HSE06 gives a calcium-on-aluminum substitution neighboring a calcium-on-aluminum substitution in alpha-Al<sub>2</sub>O<sub>3</sub> (charge -1, spin 1/2, about C1 symmetry, nucleus: Ca with 6 O at 2.08 to 2.34 Å, part of the defect, 2.12 Å from the atom with the most spin) (remark: the isotropic part lacks core polarization) an isotropic ⁴³Ca hyperfine coupling a of -13.0 MHz and an axial ⁴³Ca hyperfine coupling b (A∥ = a + 2b) of -4.17 MHz.